According to LDA on r2SCAN geometries, the APB on (110) in InP [No. 216] (translated parallel to the fault from the ideal position, 10×10²⁰ valence-band holes per cm³) (remark: not checked against measurements) has a fault energy of 271 mJ/m².
According to LDA on r2SCAN geometries, the CTB on (111) in AlAs [No. 216] (rotation-type twin, free-carrier density 10×10²⁰ e⁻/cm³) (remark: not checked against measurements) has a fault energy of 26.0 mJ/m².
At the r2SCAN level, the CTB on (111) in InSb [No. 216] (rotation-type twin, compressed by 3% perpendicular to the fault plane, constant-stress enthalpy including the work term) (remark: not checked against measurements) shows a fault energy of 21.5 mJ/m².
According to HSE06 on r2SCAN geometries, the antiphase boundary on (110) in GaP [F-43m] (after sliding sideways from the ideal structure, with 2×10²⁰ free holes per cm³) (remark: not checked against measurements; the cell has little or no gap) has a fault energy of 554 mJ/m².
At the r2SCAN level, the CTB on (111) in Ru [No. 225] (3% tensile strain normal to the plane, including the work done against the constant normal stress) (remark: not checked against measurements) shows a fault energy of -179 mJ/m².
According to PBEsol on r2SCAN geometries, the intrinsic I2 fault on the (0001) plane in GaN [No. 186] (remark: the same calculation in r2SCAN missed its lab check) has a fault energy of 43.2 mJ/m².
According to r2SCAN, the I2 stacking fault on (0001) in a random wurtzite Al0.833In0.167N alloy (without segregation) (remark: this method missed its lab check) has a fault energy of 139 mJ/m².
According to LDA on r2SCAN geometries, the I1-type BSF on (0001) in Re [No. 194] (εxx = εyy = −2%, with x and y in the plane) (remark: not checked against measurements) has a fault energy of 75.7 mJ/m².
According to r2SCAN, the I1 stacking fault on (0001) in Cd [P63/mmc] (remark: not checked against measurements) has a fault energy of 27.8 mJ/m² and a fault energy before relaxation of 26.2 mJ/m².
At the r2SCAN level, the APB on (110) in CdTe [No. 216] (after lateral rigid-body translation from the ideal structure, 2% in-plane biaxial tensile strain) (remark: not checked against measurements) shows a fault energy of 928 mJ/m².
At the r2SCAN level, the APB on (110) in GaAs [No. 216] (translated parallel to the fault from the ideal position, 10×10²⁰ valence-band holes per cm³) (remark: not checked against measurements) shows a fault energy of 414 mJ/m².
At the PBEsol on r2SCAN geometries level, an intrinsic (111) stacking fault in compositionally disordered zinc-blende Ga₀.₇₅In₀.₂₅Sb (solute atoms not allowed to segregate) (remark: the same calculation in r2SCAN missed its lab check) shows a fault energy of 41.0 mJ/m².
At the PBEsol on r2SCAN geometries level, the I1-type BSF on (0001) in CdS [No. 186] (remark: not checked against measurements) shows a fault energy of 3.6 mJ/m².
According to HSE06 on r2SCAN geometries, the APB on (110) in BN [No. 216] (translated parallel to the fault from the ideal position, compressed 3% perpendicular to it at constant stress, mechanical work included) (remark: not checked against measurements) has a fault energy of 6307 mJ/m².
According to LDA on r2SCAN geometries, the (112̄0) PSF in AlN [No. 186] (R = 1/2[11̄01]) (remark: not checked against measurements) has a fault energy of 1121 mJ/m².
According to LDA on r2SCAN geometries, the (111) ISF in Ge [No. 227] (2% in-plane biaxial tension (strain)) (remark: not checked against measurements) has a fault energy of 87.5 mJ/m².